Q: What does r2SCAN+rVV10 give for the reaction O-WF3(OH)2* + H2O → O-WF2(OH)3* + HF (co-reactant's ligand exchange; following O-H* + WF6 → O-WF5* + HF and then O-WF5* + H2O → O-WF4(OH)* + HF and then O-WF4(OH)* + H2O → O-WF3(OH)2* + HF; the grafted W is bonded to one O of the surface) on α-cristobalite SiO2(101) with 4.9 single silanols per nm² (1.63 nm² cell)?
A: The TS bond length of the new H-F bond is 1.40 Å, the TS bond length of the new W-O bond is 2.19 Å, the saddle-point distance R(O···H) of the bond broken in the reaction is 1.03 Å and the saddle-point distance R(W···F) of the bond broken in the reaction is 2.77 Å.